Calculated properties

HSE predicts that Ta3Ru4Cu (Pmmm) has a D(E) averaged from about 0.4 eV below to about 0.4 eV above EF of 0.226 states/eV per atom.

rSCAN gives RuCoAg2 (P-3m1) (remark: doubtful: it includes the strain energy of another functional's geometry) a ΔHf of 0.40 eV per atom.

MACE-MPA-0 (machine-learned potential) predicts that TaV5N10 (Cm) has a Debye temperature from elastic wave velocities of 469.9 K.

GGA-PBEsol gives a Fe-on-Mn substitution in Y2MnNi4P3 (P-4m2) (1 in 4) a D(E) averaged from about 0.4 eV below to about 0.4 eV above EF of 0.594 states/eV per atom, a spin polarization near EF of 5.56 %, a total magnetization of the cell of 12.9 Bohr magnetons and a maximum atom-resolved spin moment of 2.893 Bohr magnetons.

GGA-PBEsol predicts that Nb4Fe2NiPtSn4 (I-4) has a mean atomic volume of 17.9 Å^3/atom.

r²SCAN predicts that Ag3Cu5 (P4mm) has a unit cell dimension a of 2.787 Å and a unit-cell edge length c of 14.07 Å.

DFT-LDA predicts that KMoPO5Cl (P4/nmm) has a calculated bandgap energy of 0.19 eV.

HSE12s gives an isolated sheet of VPtSSe3 (Cm) (2 layers) a maximum atom-resolved spin moment of 1.376 Bohr magnetons.

GGA-PBEsol predicts that Ge4C (R-3m) has a ΔHf of 0.49 eV per atom.

HISS gives Ti2Ge (I4/mcm) a D(E) averaged from about 0.2 eV below to about 0.2 eV above EF of 0.328 states/eV per atom.

BEEF-vdW gives P substituting for O (site 2 of 3) in Sr2Hf3O8 (C2/m) (1 in 16) a total magnetization of the cell of 0.999 Bohr magnetons and a maximum atom-resolved spin moment of 0.335 Bohr magnetons.

r²SCAN predicts that AgCrSnSe4 (Imma) has a net spin moment of 0.43 Bohr magnetons per atom.

GGA-PBEsol predicts that a neutral In vacancy (next to 6 In, 1 Ni and 7 Rh) in Rh5NiIn6 (P2/m) (24-atom cell) has a D(E) averaged from about 0.4 eV below to about 0.4 eV above EF of 0.409 states/eV per atom.

r²SCAN gives the (110) surface plane of Pb2Sn2S3Se (P4mm) (8.8 Å film) a surface energy γ of 0.24 J m⁻².

MACE-MPA-0 (machine-learned potential) predicts that a neutral Li vacancy in NaLiSiH6 (P312) (72-atom cell, from the pure elements) has a defect formation enthalpy ΔHf of 1.39 eV.

AM05 predicts that the (0001) surface of MgAg3 (P63/mmc) (7.1 Å film) (remark: doubtful: it includes the strain energy of another functional's geometry) has a surface energy γ of 1.05 J m⁻².

r²SCAN gives the (110) surface plane of Fr3IrF6 (Fm-3m) (10.2 Å film) an E_vac − E_VBM of 3.71 eV.

mBEEF predicts that a neutral F interstitial in SrRhO6I (P312) (27-atom cell) has a calculated largest spacing between adjacent energy levels near the Fermi level of 1.533 eV and a calculated electronic gap between occupied and empty levels of 0.196 eV.

r²SCAN gives the neutral Ru vacancy (site 3 of 3) in CrRu5Si4 (P4/mmm) (40-atom cell, from the pure elements) (remark: not the ground state) a defect formation enthalpy ΔHf of 2.50 eV.

r2SCAN+SOC predicts that Au4AgCu2 (Pbam) has a D(E) averaged from about 0.4 eV below to about 0.4 eV above EF of 0.306 states/eV per atom.

r2SCAN+D3(BJ) predicts that the neutral C vacancy (site 1 of 4) in SnSi3C2Ge2 (P3m1) (48-atom cell, from the pure elements) has a defect formation enthalpy ΔHf of 0.64 eV.

optB88-vdW gives the neutral C vacancy (next to 6 Hf) in HfNbCSn (P-3m1) (32-atom cell) a D(E) averaged from about 0.4 eV below to about 0.4 eV above EF of 0.461 states/eV per atom.

HSE predicts that ScIn5CN5 (P1) (close pair) has a calculated largest spacing between adjacent energy levels near the Fermi level of 1.042 eV and a calculated electronic gap between occupied and empty levels of 1.042 eV.

AM05 gives the (010) surface plane of ZrGa2 (Cmmm) (6.4 Å film) a D(E) averaged from about 0.2 eV below to about 0.2 eV above EF of 0.375 states/eV per atom.

DFT-LDA predicts that a neutral interstitial N atom in Sb8Te3 (C2/m) (33-atom cell) has a D(E) averaged from about 0.4 eV below to about 0.4 eV above EF of 0.256 states/eV per atom.

PBEsol+SOC gives I substituting for Cl in Eu2H3Cl (P-3m1) (1 in 4) (remark: doubtful) a total magnetization of the cell of 55.69 Bohr magnetons, a maximum atom-resolved spin moment of 6.593 Bohr magnetons and a magnitude of the largest atomic orbital magnetic moment of 0.125 Bohr magnetons.

r²SCAN predicts that Na substituting for Cu in chalcopyrite CuAlSe2 (I-42d) (1 in 8) has a unit cell dimension a of 5.663 Å, a unit-cell edge length c of 11.05 Å, an average distance from the dopant site to its 4 nearest neighbors of 2.657 Å and a ΔV_atom/V_atom of 2.448 %.

GGA-PBEsol gives Cr3Si4 (I4/mmm) a D(E) averaged from about 0.2 eV below to about 0.2 eV above EF of 0.384 states/eV per atom, a shear modulus (VRH average) of 163.2 GPa, a VRH Young's modulus of 391.8 GPa, a second-order elastic constant C11 of 339.8 GPa, a second-order elastic constant C12 of 163.8 GPa and a second-order elastic constant C13 of 129.8 GPa.

GGA-PBEsol predicts that Pd5CuBi (P4/mmm) has a mean atomic volume of 16.5 Å^3/atom.

GGA-PBEsol predicts that a neutral Sc-on-Au antisite (next to 5 Au, 3 Sc and 2 Zr) in ScZr2Au6 (C2/m) (27-atom cell, from the pure elements) has a defect formation enthalpy ΔHf of 0.96 eV.

PET-OMat-S (machine-learned potential) predicts that Y4BSeS2 (Cmmm) has a ΔHf of -1.62 eV per atom.

r2SCAN+rVV10 gives an isolated sheet of Sn2Te3 (Pnma) (1 layer) an E_vac − E_VBM of 5.19 eV.